First-principles data

r2SCAN+rVV10 predicts that a Zr atom (bonded to 3 N and 5 C, and to Al of the surface) of intact adsorbed ZrCp(NMe2)3 on bare Al(111) (coverage 0.91 per nm²) (remark: partly dissociated, with a bond stretched by over 18%) has a minimum bond distance r_min(Zr–N) of 2.09 angstrom, a distance from Zr to its farthest bonded N neighbor of 2.54 angstrom, a minimum bond distance r_min(Zr–C) of 2.51 angstrom, a distance from Zr to its farthest bonded C neighbor of 2.62 angstrom, a distance from adsorbate Zr to the bonded surface Al atom of 3.13 angstrom and a height z (z = 0 at the top heavy atom of the adsorbate-free surface) of 3.1 angstrom.